First-principles data

monoclinic Sr₃Ir₂Sn₄ (C2/m, monoclinic) was studied in r2SCAN, where its field gradient Vzz (Ir) equals 9.14 ×10²¹ V/m², its field gradient's asymmetry (Ir) equals 0.63, its quadrupole coupling size (Ir) equals 180 MHz and its highest NQR line (Ir) equals 96.0 MHz.